Computed values

## SnSi3O8 in C2, +1.5% biaxial strain in the (001) plane
PBEsol results
remark: without LO-TO splitting
highest phonon wavenumber at q = 0 (without LO–TO splitting): 1171 cm^-1

## orthorhombic Al3As2Sb in Immm, #71
MACE-MPA-0 (machine-learned potential) results
remark: without LO-TO splitting
highest phonon wavenumber at q = 0 (without LO–TO splitting): 269 cm^-1

## monoclinic Co2NiCu in P2_1/m, #11
EAM (force field) results
remark: without LO-TO splitting
highest phonon wavenumber at q = 0 (without LO–TO splitting): 313 cm^-1

## C2H7ClN4O4Te in P-1
rVV10 results
remark: without LO-TO splitting
highest phonon wavenumber at q = 0 (without LO–TO splitting): 3479 cm^-1